Computed values

Within r2SCAN, monoclinic PdCu3Au (Cm, No. 8) (at 8 GPa) is found to have a longest Au–X distance (X = first-shell neighbor) of 2.716 Å and a relative volume variation of -4.290 %. Within r2SCAN+D3(BJ), monoclinic gold(III) chloride (P21/c, No. 14) (+1% biaxial strain in the (001) plane) is found to have a longest Au–X distance (X = first-shell neighbor) of 2.356 Å and a strain perpendicular to the (001) plane of -1.082 %.